{"compound": "one Zr atom on a free-standing 1H-MoSe2 sheet with an O impurity on one Se site of the upper surface", "method": "rev-vdW-DF2 on r²SCAN+rVV10 geometries", "remark": "not checked against measurements; the top is a crossing of two electronic states; the highest hop lies on one face, not in the crossing; a lower state that displaces an atom of the sheet isn't counted", "activation energy for penetration of the sheet from its lowest-energy site [eV]": 1.98}
{"compound": "one Nb atom on free-standing monolayer 1T-PtS2 with two S vacancies, one in each face and as close as they can be", "method": "HSE06+rVV10 on r²SCAN+rVV10 geometries", "remark": "not checked against measurements; may not be converged; the empty opening is metastable; at its deepest site the atom has taken the place of one Pt, which it pushed off; a lower state that displaces an atom of the sheet isn't counted", "activation energy for penetration of the sheet from its lowest-energy site [eV]": 1.56}